Computed values

| formula | symmetry | method | Ga–neighbour distance averaged over the 4 closest atoms [angstrom] | Al–neighbour distance averaged over the 4 closest atoms [angstrom] |
|---|---|---|---|---|
| InAl2GaAs3Sb | Cm | DFT-PBEsol | 2.506 | 2.536 |